At the r2SCAN+D3(BJ) level, CaS2O6 (R3) shows a volume of 16.8 A^3/atom. At the DFT (PBEsol) level, Li2CaI4 (C2/m) shows a static dielectric constant κ of 6.3. At the r2SCAN meta-GGA level, monoclinic Cu2SiS3 (Cc) (remark: without LO-TO splitting) shows a highest phonon wavenumber at q = 0 (without LO–TO splitting) of 553 1/cm. At the PET-OMat-S (machine-learned potential) level, SrGeS2 (R-3m) shows a volume of 24.2 A^3/atom. At the DFT (PBEsol) level, calcium vanadium oxide (Ca2VO3) (C2/m) shows a ΔHf of -2.58 eV atom⁻¹. According to HSE03, NiAs-type TiS has a calculated electronic band gap of 0.00 eV. At the optPBE-vdW level, Hf3SeS5 (R3) shows an effective mass of electrons of 0.60 m0. At the r2SCAN+SOC level, gallium selenide (GaSe) (Fm-3m) (remark: doubtful: it includes the strain energy of another functional's geometry) shows a ΔHf of -0.39 eV atom⁻¹. When GaSe (phase not stated) is measured, the formation enthalpy is -35 kcal/mol (298 K, combustion calorimetry). At the DFT (PBEsol) level, intermetallic PtPd (P-6m2) shows a volume of 14.8 A^3/atom. At the r2SCAN meta-GGA level, In3Al2N3As2 (R3m) (at 1.5 GPa) shows a volume of 17.7 A^3/atom. At the DFT (PBEsol) level, lead zinc selenide (Pb3ZnSe4) (P4/mmm) shows a ΔHf of -0.43 eV atom⁻¹. According to HSE06 hybrid DFT, silver scandium manganese chloride (AgScMnCl6) (P312) (with the lattice vectors of KScMnCl6) has a net spin moment of 0.56 μB per atom. According to rigid-ion Morse (force field), ordered Sr0.5Ca0.5SnO3 (Amm2) has a vt (polycrystal) of 3.537 km s⁻¹ and a Debye temperature from elastic wave velocities of 501.6 K. At the HSE06 hybrid DFT level, Be2CuInS4 (I-42m) (on the lattice of Be2CuGaS4) shows a calculated smallest valence-to-conduction band gap at the same k-point of 3.176 eV. According to HSE06 hybrid DFT, intermetallic AgZrRuRh (F-43m) has a compression modulus of 180 GPa. At the DFT-LDA level, HfZrTiMnAl3 (P3m1) shows a net spin moment of 0.22 μB per atom.